| Formula | Space group | Functional | Direction-averaged μ$_e$ at room temperature [cm2/V·s] | μ$_e$ in the basal plane at room temperature [cm2/V·s] | μ$_n$ (∥ c, T = 300 K) [cm2/V·s] | Mean electron mobility in the plane of strain at room temperature [cm2/V·s] | μ$_e$ at room temperature (⊥ strained plane) [cm2/V·s] | expt. |
|---|---|---|---|---|---|---|---|---|
| wurtzite ZnO | P63mc | PBEsol on HSE06 bands + SOC | 355.6 | 384.8 | 297.2 | 341.0 | 384.8 | electron mobility = 200 cm²/(V s) (wurtzite, bulk), electron mobility = 150 cm²/(V s) (in the basal plane), electron mobility = 96 cm²/(V s) (hexagonal, single crystal, 6.6e+17 carriers per cm³, along c, Hall mobility, hydrothermal, n-type) |